Q: What does DFT (PBEsol) give for AlGa$_{2}$AsTeS$_{2}$ (Cm)?
A: The bulk modulus K is 44 GPa.

Task: estimate the PET-MAD-S 1.6 (machine-learned potential) result for Ca$_{2}$N$_{2}$S (C2/c).
Answer: bulk modulus K 58 GPa

Task: estimate the DFT (PBEsol) result for Pb2Sn2SeTe3 (R3m).
Answer: bulk modulus K 48 GPa

Task: estimate the DFT (PBEsol) result for Co$_{3}$VSe$_{4}$ (P$\bar{4}$3m).
Answer: bulk modulus K 61 GPa

Q: What does PET-OMAD-S (machine-learned potential) give for Ca2ZnNBi (P4/mmm)?
A: The bulk modulus K is 66 GPa.

Q: What does EAM (force field) give for WPd5Cu4 (P4/mmm) (remark: doubtful: it relaxed to a cell whose proportions differ from the given one's by over 8%)?
A: The bulk modulus K is 153 GPa.

Task: estimate the HSE06 hybrid DFT result for GaAlSc$_{6}$O$_{2}$ (Fmmm).
Answer: bulk modulus K 99 GPa

Task: estimate the r2SCAN meta-GGA result for CsLiCdTe2 (I-4m2).
Answer: bulk modulus K 20 GPa

Task: estimate the DFT (PBEsol) result for Ba2Y2O5 (C2/m).
Answer: bulk modulus K 109 GPa

Task: estimate the r2SCAN meta-GGA result for GaLa (Cmcm).
Answer: bulk modulus K 59 GPa

Task: estimate the PET-OMat-S (machine-learned potential) result for Fe$_{4}$Te$_{3}$SeS$_{4}$ (Cm).
Answer: bulk modulus K 102 GPa

Task: estimate the PET-MAD-S 1.6 (machine-learned potential) result for Ta16AlGa (C2/m).
Answer: bulk modulus K 152 GPa

Q: What does MACE-MPA-0 (machine-learned potential) give for Mo$_{2}$TaTi$_{2}$ (R$\bar{3}$m)?
A: The bulk modulus K is 190 GPa.

Q: What does DFT (PBEsol) give for BiAgBaTe$_{3}$ (P2$_{1}$/m)?
A: The bulk modulus K is 32 GPa.

Task: estimate the DFT (PBEsol) result for Ag$_{2}$Au$_{5}$Pd$_{2}$ (C2/m).
Answer: bulk modulus K 169 GPa

Q: What does DFT (PBEsol) give for LaCo2Ga5 (Immm)?
A: The bulk modulus K is 101 GPa.

Task: estimate the PET-OMat-S (machine-learned potential) result for Zn$_{3}$ZrSc (Cmcm).
Answer: bulk modulus K 88 GPa

Task: estimate the PET-OMat-S (machine-learned potential) result for MgScMoO4 (Imma) (remark: doubtful: it relaxed to a cell whose proportions differ from the given one's by over 8%).
Answer: bulk modulus K 141 GPa

Q: What does MACE-MPA-0 (machine-learned potential) give for Sr2Mg2ZnAu3Ga4 (Cm)?
A: The bulk modulus K is 57 GPa.

Q: What does PET-OMAD-S (machine-learned potential) give for Ga$_{2}$InAs$_{2}$Sb (P1)?
A: The bulk modulus K is 54 GPa.

Q: What does PET-OMat-S (machine-learned potential) give for RuIr2Co (Cm)?
A: The bulk modulus K is 257 GPa.

Task: estimate the DFT (PBEsol) result for Cu$_{2}$GeS$_{2}$Se (Imm2).
Answer: bulk modulus K 81 GPa

Task: estimate the MACE-MPA-0 (machine-learned potential) result for MgCo$_{2}$Sc (Cmcm).
Answer: bulk modulus K 105 GPa

Task: estimate the DFT (PBEsol) result for GaSc$_{4}$C$_{2}$Sb (P$\bar{6}$m2).
Answer: bulk modulus K 100 GPa